Computed values

According to r2SCAN+rVV10, the reaction C2H3O2* + H* → AcOH at a full inhibitor layer of acetic acid (bound by AcOH + OH* → C2H3O2* + H2O; 3.4 per nm²) on amorphous SiO2 with 4.1 OH per 100 Å² of surface (1.45 nm² cell) (remark: one patch of a glass that a learned potential made; the slab has a lower form) has a q_Bader of the reacting Si atom at the transition state of 3.35 e and a q_Bader of the reacting H atom at the transition state of 0.65 e.